DFT results

| crystal | space group | case | theory | minimum W–W nearest-neighbor distance [angstrom] | closest W···Al contact [angstrom] | closest W···Ru contact [angstrom] | minimum Al–Al nearest-neighbor distance [angstrom] | closest Al···Ru contact [angstrom] | minimum Ru–Ru nearest-neighbor distance [angstrom] |
|---|---|---|---|---|---|---|---|---|---|
| RuAl | Pm-3m | random distribution of W on the Al sublattice, defect-to-lattice-site ratio 2.8:100, corresponding to 6% of the aluminum positions | DFT (PBEsol) | 3.11 | 2.91 | 2.53 | 2.93 | 2.55 | 2.95 |